Calculated properties

[r2SCAN meta-GGA] NaMgHgF5 in C2/c: nearest-neighbour bond length d(Mg–F) = 1.96 Å, nearest-neighbour bond length d(Hg–F) = 2.21 Å, nearest-neighbour bond length d(Na–F) = 2.21 Å
[r2SCAN meta-GGA] LaMg4Co in Pmma: modulus of elasticity in shear = 25.7 GPa, Young's modulus = 64.3 GPa, transverse contraction ratio = 0.25, mass density = 3.60 g/cm^3, bulk modulus B = 42.4 GPa, universal elastic anisotropy index = 1.4